Simulation summary

1. Ti₂CN (Pmmn), +1.6% uniaxial deformation along [100]: GGA-PBEsol longest distance from N to its first shell of neighbours 2.153 Å, mean transverse strain -0.324 %
2. HfZr₃Ti₂N₆ (Amm2), ε_biax = +3% in the (001) plane: r²SCAN longest distance from N to its first shell of neighbours 2.334 Å, strain normal to the (001) plane -1.333 %
3. B2NP (Cm), +2.4% uniaxial strain along [001]: PBE+D3(BJ) longest distance from N to its first shell of neighbours 1.555 Å, mean transverse strain -0.577 %
4. Zr₃CN₂ (Immm), -1% uniaxial deformation along [001]: GGA-PBEsol longest distance from N to its first shell of neighbours 2.303 Å, mean transverse strain 0.230 %
5. HfZrMo₂N₄ (Pmm2), ε_biax = -2% in the (001) plane: r²SCAN longest distance from N to its first shell of neighbours 2.237 Å, strain normal to the (001) plane 1.281 %
6. In2GaAlN4 (Cm), +2.25% uniaxial strain along [100]: GGA-PBE longest distance from N to its first shell of neighbours 2.200 Å, mean transverse strain -0.595 %
7. ScInN₂ (Pm), -3% uniaxial deformation along [100]: GGA-PBEsol longest distance from N to its first shell of neighbours 2.351 Å, mean transverse strain 0.775 %
8. Mo₃FeN₄ (P2/m), -1.5% uniaxial deformation along [010]: GGA-PBE longest distance from N to its first shell of neighbours 2.181 Å, mean transverse strain 0.394 %
9. gamma-triphosphorus pentanitride, ε_biax = -1.2% in the (001) plane: GGA-PBEsol longest distance from N to its first shell of neighbours 1.733 Å, strain normal to the (001) plane 0.385 %
10. HfZr₂TiN₄ (P2/m), ε_biax = +2.4% in the (001) plane: r²SCAN longest distance from N to its first shell of neighbours 2.304 Å, strain normal to the (001) plane -1.932 %
11. GeSi₅N₈ (Pm), ε_biax = +2.4% in the (010) plane: GGA-PBEsol longest distance from N to its first shell of neighbours 1.874 Å, strain normal to the (010) plane -0.941 %
12. orthorhombic zinc silicon nitride (Pna2₁), ε_biax = -1% in the (010) plane: GGA-PBE longest distance from N to its first shell of neighbours 1.759 Å, strain normal to the (010) plane 0.709 %
13. MgGa2GeN4 (Pmm2), +1% biaxial strain in the (001) plane: GGA-PBEsol longest distance from N to its first shell of neighbours 2.103 Å, strain normal to the (001) plane -1.188 %
14. HfTi₅C₃N₃ (Cm), ε_biax = +2.4% in the (100) plane: r²SCAN longest distance from N to its first shell of neighbours 2.255 Å, strain normal to the (100) plane -1.115 %
15. CuAlNBr (I212121): GGA-PBEsol longest distance from N to its first shell of neighbours 1.907 Å
16. InGaNAs (Pmm2), -1% biaxial strain in the (100) plane: GGA-PBEsol longest distance from N to its first shell of neighbours 2.212 Å, strain normal to the (100) plane 1.278 %
17. YScAl₂N₄ (Pmm2), ε_biax = -1% in the (001) plane: GGA-PBE longest distance from N to its first shell of neighbours 2.355 Å, strain normal to the (001) plane 0.450 %
18. Ga3AlN4 (Pm), +2.4% uniaxial strain along [010]: GGA-PBEsol longest distance from N to its first shell of neighbours 1.964 Å, mean transverse strain -0.595 %
19. AlB₃N₃P (Imm2), under 6 GPa pressure: rev-vdW-DF2 longest distance from N to its first shell of neighbours 1.446 Å, change in volume -9.720 %
20. AlBN2 (C2/m), at 4.5 GPa: rev-vdW-DF2 longest distance from N to its first shell of neighbours 1.545 Å, change in volume -11.00 %
21. Sc₃In₂N₅ (C2/m), -1.5% uniaxial deformation along [001]: GGA-PBE longest distance from N to its first shell of neighbours 2.345 Å, mean transverse strain 0.316 %
22. GaB₃N₂P₂ (Imm2), ε_biax = -0.8% in the (010) plane: PBE+D3(BJ) longest distance from N to its first shell of neighbours 1.636 Å, strain normal to the (010) plane 1.115 %
23. AlB5N6 (Amm2), at 3 GPa: PBE+D3(BJ) longest distance from N to its first shell of neighbours 1.536 Å, change in volume -7.087 %
24. ZrRu₂Nb₂N₅ (Imm2), under 15 GPa pressure: GGA-PBE longest distance from N to its first shell of neighbours 2.274 Å, change in volume -4.505 %